formula	case	functional	remark	average ECN of Al	average bond length d_avg at the Al site [angstrom]	average Bader charge of Al [e]	shortest Al–H distance [angstrom]	average change in host bond vectors far from the dopant sites [angstrom]
Pca2_1 ZrO2 (010) slab in vacuum (6 cation layers)	spontaneous polarization along c, 2×1 cell, bare surfaces, co-doped with 1 Al (on Zr) and 1 H (interstitial) per 54 Å², dopants in the subsurface (second) cation plane	r2SCAN+rVV10	not checked against measurements	4.9	1.825	2.49	2.78	0.04